First-principles data

compound & space group & case & theory & result \\
\hline
La2Sc2Sb2P & I4/mmm & (100) surface, 9.6 Å film & r²SCAN+SOC & density of states within about 0.2 eV of the Fermi level 1.128 states/eV per atom \\
zinc iridium selenide (ZnIr$_2$Se$_4$) & No. 141 & point defect P$_{Se}$, 1 in 16 & SevenNet-l3i5 (machine-learned potential) & substitution energy -0.34 eV \\
potassium zirconium fluoride (KZrF$_5$) & No. 71 & (001) surface plane, 13.7 Å film & vdW-DF2 & electron affinity 3.77 eV \\
KNaOsCl6 & P312 & - & DFT (r2SCAN) & largest spin moment on one atom 1.316 μB \\